Calculated properties

* Si(100)-(2×1), with one OH and one H on each dimer, and every OH on the same side of the row versus methylated amorphous SiO2 (a model of SiOCH), with 2.8 Si-CH3 and 1.4 OH per nm², initial uptake of bis(ethylcyclopentadienyl)ruthenium after the inhibitor (dimethylamino)trimethylsilane (100 Pa; a layer with a one-molecule gap in each cell wherever it stays, which leaves SiOCH with none), precursor at 10 Pa: transition-state theory on optB88-vdW//r2SCAN+rVV10 (no better than guessing on published processes) (remark: r2SCAN+rVV10 missed its lab check on sticking probabilities; first steps on ideal surfaces, not a film's selectivity; one patch of a glass that a learned potential made; the slab may have a lower form; this approach missed its lab check on selectivity; uptake on SiOCH may be too high) log10 of the uptake rate on hydroxylated Si over that on SiOCH (250 °C) -15.2, log10 of the uptake rate on hydroxylated Si over that on SiOCH (350 °C) -13.9